Simulation summary

crystal & symmetry & system & theory & remark & result \\
\hline
HfSeTe & - & 2D sheet & PBEsol & - & lowest optical-branch frequency at the BZ center (negative for an imaginary mode) 90.22 cm-1 \\
Mn$_{2}$ZnTe$_{3}$ & #164 & -0.5% strain applied along the [0001] axis & PBEsol & - & net spin moment 1.3 μB/atom \\
ordered In$_{0.25}$Ga$_{0.25}$Al$_{0.5}$P & Pm & +1.5% [010] uniaxial strain & PBEsol & - & CBM effective mass 0.28 m_e \\
PbSiBi$_{2}$ & #160 & - & rev-vdW-DF2 & - & mass per unit volume 8.054 g cm⁻³; mean NN distance 2.857 angstrom; cell parameter a 3.936 angstrom; c-axis lattice parameter 30.11 angstrom; mean radius of the first coordination shell around the bismuth site 2.695 angstrom \\
MnZnNi$_{4}$O$_{8}$ & #216 & - & PBE+U & - & formation energy from the elements -1.3 eV per atom \\
PtPdS$_{4}$ & - & 2D sheet, strained +1.5% along both in-plane axes & PBEsol & - & m$_{h}$* (harmonic average over directions) 0.936 m_e; energy difference ΔE with respect to the unstrained lattice 4.807 meV per atom; average in-plane stress σ$_{2D}$ (+ tensile, − compressive) 1.464 N/m \\
Cs$_{2}$Ge$_{2}$Cl$_{3}$I$_{3}$ & #115 & - & PBEsol & - & calculated electronic band gap 0.4 eV \\
CuPt-ordered In$_{0.5}$Ga$_{0.5}$As & #160 & biaxially strained by -0.5% in the (0001) plane & PBE & without LO-TO splitting & highest optical phonon frequency at Γ 236 cm-1 \\
ε-indium(II) selenide & #187 & - & PBE+D3(BJ) & - & V/N 29 Å³/atom \\
Mn$_{4}$InAlB$_{4}$ & #65 & ferromagnetic & PBEsol & - & calculated electronic band gap 0.0 eV \\
TiSiC2 & P-4m2 & - & PBE & - & CBM effective mass 0.51 m_e \\
HfSi$_{3}$C$_{2}$Ge$_{2}$ & #38 & - & PET-OMat-S (machine-learned potential) & without LO-TO splitting & highest optical phonon frequency at Γ 769 cm-1 \\